| Formula | Method | Remark | Result |
|---|---|---|---|
| a-C60H23Si9O8 (mass density 2.259 g cm⁻³) | r2SCAN+rVV10 | a learned potential made the glass; this method failed its lab check; its conductivities tend to be low | κAF(100 K) 0.383 W/mK; κAF(150 K) 0.616 W/mK; κAF(200 K) 0.815 W/mK; κAF(250 K) 0.980 W/mK; κAF(400 K) 1.31 W/mK; κAF(500 K) 1.43 W/mK |
| a-TiO2–Al2O3–HfO2 (60 mol% TiO2, 25 mol% Al2O3, 15 mol% HfO2) | r2SCAN+rVV10 | a learned potential made the glass; this method failed its lab check; its conductivities tend to be low | κAF(100 K) 0.474 W/mK; κAF(150 K) 0.722 W/mK; κAF(200 K) 0.911 W/mK; κAF(250 K) 1.05 W/mK; κAF(400 K) 1.28 W/mK; κAF(500 K) 1.36 W/mK |
| amorphous Al51Hf26Y23 oxide | r2SCAN+rVV10 | a learned potential made the glass; this method failed its lab check; its conductivities tend to be low | κAF(600 K) 1.07 W/mK |
| a-Se54As26Ge20 | r2SCAN+rVV10 | a learned potential made the glass; this method failed its lab check; its conductivities tend to be low | κAF(100 K) 0.129 W/mK; κAF(150 K) 0.138 W/mK; κAF(200 K) 0.142 W/mK; κAF(250 K) 0.145 W/mK; κAF(400 K) 0.147 W/mK; κAF(500 K) 0.148 W/mK |
| amorphous Zn49In39Al12 oxide | r2SCAN+rVV10 | a learned potential made the glass; this method failed its lab check; its conductivities tend to be low | κAF(600 K) 0.820 W/mK |
| a-HfO2–Al2O3 (78 mol% HfO2, 22 mol% Al2O3) | r2SCAN+rVV10 | a learned potential made the glass; this method failed its lab check; its conductivities tend to be low | κAF(100 K) 0.382 W/mK; κAF(150 K) 0.552 W/mK; κAF(200 K) 0.687 W/mK; κAF(250 K) 0.789 W/mK; κAF(400 K) 0.962 W/mK; κAF(500 K) 1.02 W/mK |
| amorphous Ge40Sb9Te51 | r2SCAN+rVV10 | a learned potential made the glass; this method failed its lab check; its conductivities tend to be low | κAF(100 K) 0.162 W/mK; κAF(150 K) 0.169 W/mK; κAF(200 K) 0.172 W/mK; κAF(250 K) 0.174 W/mK; κAF(400 K) 0.175 W/mK; κAF(500 K) 0.176 W/mK |
| amorphous Hf50Al39Si11 oxide | r2SCAN+rVV10 | a learned potential made the glass; this method failed its lab check; its conductivities tend to be low | κAF(100 K) 0.361 W/mK; κAF(150 K) 0.522 W/mK; κAF(200 K) 0.649 W/mK; κAF(250 K) 0.745 W/mK; κAF(400 K) 0.910 W/mK; κAF(500 K) 0.963 W/mK |
| a-Si0.71Y0.2La0.09O1.09N0.51 | r2SCAN+rVV10 | a learned potential made the glass; this method failed its lab check; its conductivities tend to be low | κAF(600 K) 0.956 W/mK |
| a-Se56Sb30Ge7S7 | r2SCAN+rVV10 | a learned potential made the glass; this method failed its lab check; its conductivities tend to be low | κAF(100 K) 0.145 W/mK; κAF(150 K) 0.154 W/mK; κAF(200 K) 0.158 W/mK; κAF(250 K) 0.160 W/mK; κAF(400 K) 0.162 W/mK; κAF(500 K) 0.163 W/mK |
| amorphous Mg50Zr50 oxide | r2SCAN+rVV10 | a learned potential made the glass; this method failed its lab check; its conductivities tend to be low | κAF(600 K) 1.30 W/mK |
| a-Al0.49Si0.28Hf0.23O0.82N0.62 | r2SCAN+rVV10 | a learned potential made the glass; this method failed its lab check; its conductivities tend to be low | κAF(100 K) 0.376 W/mK; κAF(150 K) 0.584 W/mK; κAF(200 K) 0.748 W/mK; κAF(250 K) 0.871 W/mK; κAF(400 K) 1.09 W/mK; κAF(500 K) 1.16 W/mK |
| a-Sb40Se38S22 | r2SCAN+rVV10 | a learned potential made the glass; this method failed its lab check; its conductivities tend to be low | κAF(600 K) 0.184 W/mK |
| amorphous Y54Si27Ti12Hf7 oxide | r2SCAN+rVV10 | a learned potential made the glass; this method failed its lab check; its conductivities tend to be low | κAF(100 K) 0.422 W/mK; κAF(150 K) 0.574 W/mK; κAF(200 K) 0.678 W/mK; κAF(250 K) 0.750 W/mK; κAF(400 K) 0.864 W/mK; κAF(500 K) 0.900 W/mK |
| a-Al2O3-MgO (molar ratio 75.4:24.6) | r2SCAN+rVV10 | a learned potential made the glass; this method failed its lab check; its conductivities tend to be low | κAF(100 K) 0.586 W/mK; κAF(150 K) 0.936 W/mK; κAF(200 K) 1.20 W/mK; κAF(250 K) 1.40 W/mK; κAF(400 K) 1.72 W/mK; κAF(500 K) 1.82 W/mK |
| a-SnO2–ZrO2–In2O3–ZnO (78.5 mol% SnO2, 11.5 mol% ZrO2, 4.7 mol% In2O3, 5.2 mol% ZnO) | r2SCAN+rVV10 | a learned potential made the glass; this method failed its lab check; its conductivities tend to be low | κAF(600 K) 0.958 W/mK |
| a-Si0.75Al0.25O1.36N0.34 | r2SCAN+rVV10 | a learned potential made the glass; this method failed its lab check; its conductivities tend to be low | κAF(600 K) 1.17 W/mK |
| a-Se55Ge31Sb14 | r2SCAN+rVV10 | a learned potential made the glass; this method failed its lab check; its conductivities tend to be low | κAF(100 K) 0.161 W/mK; κAF(150 K) 0.172 W/mK; κAF(200 K) 0.177 W/mK; κAF(250 K) 0.179 W/mK; κAF(400 K) 0.182 W/mK; κAF(500 K) 0.182 W/mK |
| amorphous Ta51Al49 oxide | r2SCAN+rVV10 | a learned potential made the glass; this method failed its lab check; its conductivities tend to be low | κAF(100 K) 0.348 W/mK; κAF(150 K) 0.492 W/mK; κAF(200 K) 0.599 W/mK; κAF(250 K) 0.680 W/mK; κAF(400 K) 0.822 W/mK; κAF(500 K) 0.871 W/mK |
| a-In2O3-ZnO (molar ratio 38.9:61.1) | r2SCAN+rVV10 | a learned potential made the glass; this method failed its lab check; its conductivities tend to be low | κAF(100 K) 0.458 W/mK; κAF(150 K) 0.590 W/mK; κAF(200 K) 0.680 W/mK; κAF(250 K) 0.741 W/mK; κAF(400 K) 0.831 W/mK; κAF(500 K) 0.857 W/mK |
| a-Se59As18Ge16P7 | r2SCAN+rVV10 | a learned potential made the glass; this method failed its lab check; its conductivities tend to be low | κAF(100 K) 0.130 W/mK; κAF(150 K) 0.139 W/mK; κAF(200 K) 0.143 W/mK; κAF(250 K) 0.145 W/mK; κAF(400 K) 0.147 W/mK; κAF(500 K) 0.148 W/mK |
| a-Hf0.6La0.4O0.79N0.67 | r2SCAN+rVV10 | a learned potential made the glass; this method failed its lab check; its conductivities tend to be low | κAF(600 K) 0.823 W/mK |
| a-SiO2–Al2O3–GeO2 (60.5 mol% SiO2, 16.3 mol% Al2O3, 23.3 mol% GeO2) | r2SCAN+rVV10 | a learned potential made the glass; this method failed its lab check; its conductivities tend to be low | κAF(600 K) 0.941 W/mK |
| a-Ta2O5–Nb2O5–Bi2O3 (56 mol% Ta2O5, 30 mol% Nb2O5, 14 mol% Bi2O3) | r2SCAN+rVV10 | a learned potential made the glass; this method failed its lab check; its conductivities tend to be low | κAF(600 K) 0.749 W/mK |
| a-La2O3–TiO2 (39.9 mol% La2O3, 60.1 mol% TiO2) | r2SCAN+rVV10 | a learned potential made the glass; this method failed its lab check; its conductivities tend to be low | κAF(100 K) 0.394 W/mK; κAF(150 K) 0.536 W/mK; κAF(200 K) 0.639 W/mK; κAF(250 K) 0.711 W/mK; κAF(400 K) 0.826 W/mK; κAF(500 K) 0.861 W/mK |
| amorphous Hf70Y30 oxide | r2SCAN+rVV10 | a learned potential made the glass; this method failed its lab check; its conductivities tend to be low | κAF(600 K) 0.990 W/mK |
| a-Ta2O5–SiO2–TeO2 (37 mol% Ta2O5, 13.7 mol% SiO2, 49.3 mol% TeO2) | r2SCAN+rVV10 | a learned potential made the glass; this method failed its lab check; its conductivities tend to be low | κAF(100 K) 0.312 W/mK; κAF(150 K) 0.414 W/mK; κAF(200 K) 0.486 W/mK; κAF(250 K) 0.540 W/mK; κAF(400 K) 0.632 W/mK; κAF(500 K) 0.664 W/mK |
| a-Al2O3-SiO2 (molar ratio 80.2:19.8) | r2SCAN+rVV10 | a learned potential made the glass; this method failed its lab check; its conductivities tend to be low | κAF(600 K) 1.76 W/mK |
| amorphous As29Te71 | r2SCAN+rVV10 | a learned potential made the glass; this method failed its lab check; its conductivities tend to be low | κAF(100 K) 0.126 W/mK; κAF(150 K) 0.130 W/mK; κAF(200 K) 0.131 W/mK; κAF(250 K) 0.132 W/mK; κAF(400 K) 0.133 W/mK; κAF(500 K) 0.133 W/mK |
| amorphous Ge37Sn13Te29Se21 | r2SCAN+rVV10 | a learned potential made the glass; this method failed its lab check; its conductivities tend to be low | κAF(600 K) 0.174 W/mK |
| a-H43Si57 (mass density 1.873 g cm⁻³) | r2SCAN+rVV10 | a learned potential made the glass; this method failed its lab check; its conductivities tend to be low | κAF(100 K) 0.289 W/mK; κAF(150 K) 0.362 W/mK; κAF(200 K) 0.409 W/mK; κAF(250 K) 0.441 W/mK; κAF(400 K) 0.490 W/mK; κAF(500 K) 0.505 W/mK |
| a-TiO2–Nb2O5–ZrO2–SiO2 (34.7 mol% TiO2, 15.6 mol% Nb2O5, 27.7 mol% ZrO2, 22 mol% SiO2) | r2SCAN+rVV10 | a learned potential made the glass; this method failed its lab check; its conductivities tend to be low | κAF(100 K) 0.436 W/mK; κAF(150 K) 0.614 W/mK; κAF(200 K) 0.742 W/mK; κAF(250 K) 0.835 W/mK; κAF(400 K) 0.994 W/mK; κAF(500 K) 1.05 W/mK |